Pb3Sn2Se2Te3 (I4mm), +3% uniaxial strain along [110] by DFT (PBEsol) (remark: doubtful: the k-points may have missed a band edge, or a crossing of bands) → calculated band gap 0.29 eV
SnGe3Si8 (P3m1) by MACE-MPA-0 (machine-learned potential) → lowest Γ-point phonon frequency excluding acoustic modes (imaginary reported as negative) 45.70 1/cm
W2Mo2S7Se, two-dimensional structure, in-plane ε_xx = ε_yy = +1% by DFT (PBEsol) → electron band mass 0.37 m_e
SnGe7Si2 (R3m), biaxial ε_∥ = +1%, (0001) plane by GFN1-xTB (tight binding) → calculated band gap 0.00 eV
GeSSe, two-dimensional structure, in-plane ε_xx = ε_yy = +1.6% by DFT (r2SCAN) (remark: doubtful) → electron affinity 5.66 eV
tungsten disulfide (P63/mmc), biaxial ε_∥ = +1.5%, (0001) plane by GFN1-xTB (tight binding) → strain energy 5.536 meV per atom, direction-averaged in-plane stress σ_ip (positive for tension) 3.381 GPa
K3Na2Br5 (I4/mmm) by DFT (PBE) → volume 34.0 Å³ per atom
MoVS2Se2 (P3m1) by DFT (LDA) (remark: doubtful: it includes the strain energy of another functional's geometry) → formation energy per atom -0.94 eV atom⁻¹